Pbcn Hf0.5Zr0.5O2 (011) slab in vacuum (7 cation layers), indexed on a 4.9 × 5.7 × 5.2 Å cell, Hf and Zr in alternate planes, bare | r2SCAN+rVV10 (remark: not checked against measurements) | average bond distance in metal layer 7 counting from the face with the higher vacuum energy 2.023 Å
free-standing (111) slab of polar orthorhombic (Pca21) HfO2 with 8 cation layers, polar axis c, with 1 × (OH⁻ added on the positive face and H⁺ added on the negative face) per 45 Å² cell | r2SCAN+rVV10 (remark: not checked against measurements) | mean metal–ligand bond distance ⟨d⟩ in metal layer 7 numbered from the positive polar face 2.130 Å | mean metal–ligand bond distance ⟨d⟩ in metal layer 8 numbered from the positive polar face 2.110 Å
a free-standing (011) film of 8 cation layers cut from polar orthorhombic (Pca21) ZrO2, polar axis c, with 1 × (O²⁻ added on the positive face and O²⁻ taken off on the negative face) per 38 Å² cell | r2SCAN+rVV10 (remark: not checked against measurements; it may have no barrier to the lower form; only metastable) | mean metal–ligand bond distance ⟨d⟩ in metal layer 7 numbered from the positive polar face 2.132 Å | mean metal–ligand bond distance ⟨d⟩ in metal layer 8 numbered from the positive polar face 2.058 Å